Simulation summary

MgAu₅Bi in P4/mmm, Auᵢ⁰ defect, 28 atoms per supercell, pure elements as reference by DFT-PBEsol → defect formation energy -0.34 eV